First-principles data

With DFT (LDA), we obtain for Ga2AlB5N8 (R3m) a computed largest energy gap near the Fermi level of 2.144 eV and a computed electronic gap between occupied and empty levels of 2.144 eV.
With DFT-HSE06, we obtain for a neutral Mg interstitial in MgAl4O7 (C2/c) (48-atom cell) a computed largest energy gap near the Fermi level of 4.048 eV and a computed electronic gap between occupied and empty levels of 2.208 eV.